Computed values

With B3LYP-D4/C-PCM, we obtain for the second intermediate in the aqueous cleavage of the Ge-O bond of Ge(OH)-OGeOH (a cluster model of GeO) by water (3 further explicit waters, in pure water, associative path; at this point: adduct) a length of the Ge–O bond to the leaving group of 2.095 angstrom. With B3LYP-D4/C-PCM, we obtain for the first intermediate in the aqueous cleavage of the Ge-O bond of Ge(OH)3-OH by water (3 further explicit waters, in pure water, associative path; at this point: adduct) a length of the Ge–O bond to the leaving group of 1.799 angstrom. Calculations on the fourth intermediate in the aqueous cleavage of the Ge-O bond of Ge(OH)F2-OSiH3 (a cluster model of SiGe's oxide) by H3PO4 (3 further explicit waters, etchant at 1 mol/L, associative path; at this point: adduct) with B3LYP-D4/C-PCM yield a length of the Ge–O bond to the leaving group of 2.075 angstrom. With B3LYP-D4/C-PCM, we obtain for the first transition state in the aqueous cleavage of the Ge-O bond of GeH2(GeH3)-OH (a cluster model of germanium) by OH⁻ (3 further explicit waters, etchant at 1 mol/L, associative path; at this point: Ge-O forms and H transfer) a length of the Ge–O bond to the leaving group of 1.921 angstrom, an unsigned wavenumber of the imaginary mode of 802 cm^-1, a d(Ge–O) of the forming bond of 2.423 angstrom and a forming bond–leaving group bond angle of 174 °.